First-principles data

* AgBiPt₄ (space group F4̄3m): r2SCAN Vzz(Pt) -23.1 ×10²¹ V/m², EFG asymmetry parameter η at the Pt site 0.00
* CaPtIn6 (space group P4/mmm): r2SCAN Vzz(Pt) -1.79 ×10²¹ V/m², EFG asymmetry parameter η at the Pt site 0.00
* 1T-IrTe₂: r²SCAN+rVV10 Vzz(Ir) 5.45 ×10²¹ V/m², EFG asymmetry parameter η at the Ir site 0.00, magnitude of e²qQ/h at the Ir site 108 MHz, highest NQR transition frequency for Ir 53.8 MHz, Vzz(Te) -1.39 ×10²¹ V/m²
* CrPt₉Zr₂ (space group P4/mmm): r2SCAN Vzz(Cr) -2.14 ×10²¹ V/m², EFG asymmetry parameter η at the Cr site 0.00
* AuLa₅S₄ (space group C2/m): r²SCAN+rVV10 Vzz(Au) 9.22 ×10²¹ V/m², EFG asymmetry parameter η at the Au site 0.65, magnitude of e²qQ/h at the Au site 122 MHz, highest NQR transition frequency for Au 65.1 MHz
* BaLaRhSr₂ (space group P4/mmm): r2SCAN Vzz(Ba) 0.39 ×10²¹ V/m², EFG asymmetry parameter η at the Ba site 0.00, magnitude of e²qQ/h at the Ba site 2.20 MHz, highest NQR transition frequency for Ba 1.10 MHz
* Ir₂Sn₂Zn (space group Immm): r2SCAN Vzz(Ir) -15.3 ×10²¹ V/m², EFG asymmetry parameter η at the Ir site 0.21, magnitude of e²qQ/h at the Ir site 302 MHz, highest NQR transition frequency for Ir 152 MHz
* AuK₄O₄ (space group I4/m): r2SCAN Vzz(Au) 9.06 ×10²¹ V/m², EFG asymmetry parameter η at the Au site 0.00
* IrPdAl4 (space group C2/m): r2SCAN Vzz(Ir) -10.7 ×10²¹ V/m², EFG asymmetry parameter η at the Ir site 0.72, magnitude of e²qQ/h at the Ir site 211 MHz, highest NQR transition frequency for Ir 114 MHz, EFG asymmetry parameter η at the Pd site 0.36
* Cu₂Pt₂Ti (space group C2/m): r2SCAN Vzz(Pt) -13.1 ×10²¹ V/m², EFG asymmetry parameter η at the Pt site 0.51
* B₂IrN₂NiY₂ (space group P4̄m2): r2SCAN Vzz(Ir) 17.9 ×10²¹ V/m², EFG asymmetry parameter η at the Ir site 0.00, magnitude of e²qQ/h at the Ir site 353 MHz, highest NQR transition frequency for Ir 177 MHz, Vzz(B) -1.09 ×10²¹ V/m²
* AuIn₂Na₃ (space group Fd3̄m): r2SCAN Vzz(Au) -18.5 ×10²¹ V/m², EFG asymmetry parameter η at the Au site 0.00
* Ga₃IrSr₄ (space group Pmm2): r2SCAN Vzz(Ir) 16.9 ×10²¹ V/m², EFG asymmetry parameter η at the Ir site 0.87, magnitude of e²qQ/h at the Ir site 334 MHz, highest NQR transition frequency for Ir 187 MHz
* MgPt (space group P4/mmm): r2SCAN Vzz(Pt) 20.3 ×10²¹ V/m², EFG asymmetry parameter η at the Pt site 0.00
* F₇HgK₃ (space group Cm): r2SCAN Vzz(Hg) 4.69 ×10²¹ V/m², EFG asymmetry parameter η at the Hg site 0.43, magnitude of e²qQ/h at the Hg site 43.9 MHz, highest NQR transition frequency for Hg 22.6 MHz
* Cs3RbHg2Cl8 (space group P-3m1): r²SCAN+rVV10 Vzz(Hg) -21.0 ×10²¹ V/m², EFG asymmetry parameter η at the Hg site 0.00